compound; symmetry; system; theory; remark; result
Si; Fd-3m; recoiling Si atom, bonded to 4 Si, 144-atom cell at 0 K, kicked along [1 0.28 0.54], 26° from pointing at a bonded neighbour, on a line that passes 1.0 Å from the Si atom 2.1 Å ahead, one trajectory after a recoil of 20.6 eV; PBEsol on r2SCAN geometries; not checked against measurements; highest potential energy of any trajectory frame, referenced to the ideal crystal 14.99 eV
MoS2; -; S primary knock-on atom (PKA), 2H polytype, bonded to 3 Mo, 150-atom cell at 0 K, at r2SCAN+rVV10's lattice, kicked about 3° off [000-1], 128° from pointing at a bonded neighbour, on a line that passes 0.2 Å from the Mo atom 4.7 Å ahead, one trajectory after a recoil of 8.29 eV; HSE06 on r2SCAN geometries; not checked against measurements; highest potential energy of any trajectory frame, referenced to the ideal crystal 7.68 eV
SiGe; F-43m; recoiling Si atom, bonded to 4 Ge, 144-atom cell at 0 K, kicked along [-1 1 0.2], 43° from pointing at a bonded neighbour, on a line that passes 0.5 Å from the Si atom 3.9 Å ahead, one trajectory after a recoil of 11.9 eV; RPBE on r2SCAN geometries; not checked against measurements; highest potential energy of any trajectory frame, referenced to the ideal crystal 8.94 eV
C; Fd-3m, cubic; C primary knock-on atom (PKA), bonded to 4 C, 184-atom cell at 0 K, kicked about 3° off [111], 3° from pointing at a bonded neighbour, on a line that passes 0.1 Å from the C atom 1.5 Å ahead, one trajectory after a recoil of 35.7 eV; HSE06 on r2SCAN geometries; not checked against measurements; highest potential energy of any trajectory frame, referenced to the ideal crystal 29.25 eV
GaAs; F-43m; recoiling As atom, bonded to 4 Ga, 144-atom cell at 0 K, kicked along [-0.2 -1 -0.57], 29° from pointing at a bonded neighbour, on a line that passes 1.2 Å from the Ga atom 2.1 Å ahead, one trajectory after a recoil of 22.6 eV; r2SCAN molecular dynamics; -; "excess potential energy over the defect-free crystal at t = 5.76 fs 1.29 eV; excess potential energy over the defect-free crystal at t = 8.83 fs 3.21 eV; excess potential energy over the defect-free crystal at t = 12.08 fs 5.95 eV; excess potential energy over the defect-free crystal at t = 17.65 fs 8.37 eV; excess potential energy over the defect-free crystal at t = 26.4 fs 5.70 eV; excess potential energy over the defect-free crystal at t = 40.6 fs 8.37 eV"
MgO; Fm-3m, cubic; O primary knock-on atom (PKA), bonded to 6 Mg, 184-atom cell at 0 K, kicked along [0.59 -0.85 -1], 46° from pointing at a bonded neighbour, on a line that passes 0.8 Å from the Mg atom 3.5 Å ahead, one trajectory after a recoil of 35.7 eV; r2SCAN molecular dynamics; -; "excess potential energy over the defect-free crystal at t = 27.68 fs 20.29 eV; excess potential energy over the defect-free crystal at t = 42.84 fs 23.92 eV; excess potential energy over the defect-free crystal at t = 62.86 fs 27.06 eV; excess potential energy over the defect-free crystal at t = 93.24 fs 21.41 eV; excess potential energy over the defect-free crystal at t = 139.22 fs 21.59 eV; excess potential energy over the defect-free crystal at t = 211.3 fs 18.64 eV"
Si3N4; -; recoiling Si atom, β-Si3N4 structure, bonded to 4 N, 182-atom cell at 0 K, kicked about 3° off the line of one of its bonds, towards that neighbour, 3° from pointing at a bonded neighbour, 90° from the c axis, on a line that passes 0.1 Å from the N atom 1.7 Å ahead, one trajectory after a recoil of 22.6 eV; HSE06 on r2SCAN geometries; not checked against measurements; highest potential energy of any trajectory frame, referenced to the ideal crystal 17.35 eV
AlN; P63mc, hexagonal; Al primary knock-on atom (PKA), wurtzite structure, bonded to 4 N, 192-atom cell at 0 K, kicked along [-0.51 0.89 -0.38 -1], 42° from pointing at a bonded neighbour, on a line that passes 0.5 Å from the N atom 4.3 Å ahead, one trajectory after a recoil of 51.4 eV; r2SCAN molecular dynamics; -; "excess potential energy over the defect-free crystal at t = 3.52 fs 4.64 eV; excess potential energy over the defect-free crystal at t = 4.72 fs 7.37 eV; excess potential energy over the defect-free crystal at t = 7.21 fs 10.77 eV; excess potential energy over the defect-free crystal at t = 10.57 fs 15.32 eV; excess potential energy over the defect-free crystal at t = 15.88 fs 17.39 eV; excess potential energy over the defect-free crystal at t = 23.79 fs 25.89 eV"
Al2O3; -; O primary knock-on atom (PKA), corundum structure, bonded to 4 Al, 190-atom cell at 0 K, kicked along [-0.77 -0.23 1 0.05], 53° from pointing at a bonded neighbour, on a line that passes 0.6 Å from the O atom 2.5 Å ahead, one trajectory after a recoil of 24.8 eV; PBEsol on r2SCAN geometries; not checked against measurements; highest potential energy of any trajectory frame, referenced to the ideal crystal 19.02 eV
Ge; Fd-3m, cubic; Ge primary knock-on atom (PKA), bonded to 4 Ge, 144-atom cell at 0 K, kicked along [-0.04 -0.73 1], 35° from pointing at a bonded neighbour, on a line that passes 0.6 Å from the Ge atom 4.0 Å ahead, one trajectory after a recoil of 51.4 eV; HSE06 on r2SCAN geometries; not checked against measurements; highest potential energy of any trajectory frame, referenced to the ideal crystal 37.21 eV
SiC; P63mc, hexagonal; Si primary knock-on atom (PKA), 4H polytype, on one of the polytype's inequivalent sites, bonded to 4 C, 192-atom cell at 0 K, kicked about 3° off [10-10], 17° from pointing at a bonded neighbour, on a line that passes 0.5 Å from the C atom 1.8 Å ahead, one trajectory after a recoil of 24.8 eV; PBEsol on r2SCAN geometries; not checked against measurements; highest potential energy of any trajectory frame, referenced to the ideal crystal 19.83 eV
HfO2; -; recoiling O atom, monoclinic baddeleyite structure, axes a < b < c, β = 99°, bonded to 4 Hf, 192-atom cell at 0 K, kicked about 3° off the line of one of its bonds, towards that neighbour, 3° from pointing at a bonded neighbour, 53° from the c axis, on a line that passes 0.1 Å from the Hf atom 2.1 Å ahead, one trajectory after a recoil of 35.7 eV; r2SCAN meta-GGA; "not checked against measurements; the pseudopotentials are a few % off in the closest collision"; highest potential energy of any trajectory frame, referenced to the ideal crystal 32.70 eV
SiO2; -; O primary knock-on atom (PKA), α-quartz structure, bonded to 2 Si, 180-atom cell at 0 K, kicked about 3° off [11-20], 22° from pointing at a bonded neighbour, on a line that passes 0.3 Å from the O atom 4.9 Å ahead, one trajectory after a recoil of 39.1 eV; r2SCAN molecular dynamics; -; "excess potential energy over the defect-free crystal at t = 2.59 fs 10.80 eV; excess potential energy over the defect-free crystal at t = 3.66 fs 18.55 eV; excess potential energy over the defect-free crystal at t = 5.53 fs 12.64 eV; excess potential energy over the defect-free crystal at t = 8.81 fs 8.84 eV; excess potential energy over the defect-free crystal at t = 13 fs 12.24 eV; excess potential energy over the defect-free crystal at t = 18.38 fs 13.47 eV"